| Compound | Space group | Case | Method | Ionization energy [eV] |
|---|---|---|---|---|
| Mg7Si6PoF42 | R-3 | (12-32) surface | r2SCAN | 6.75 |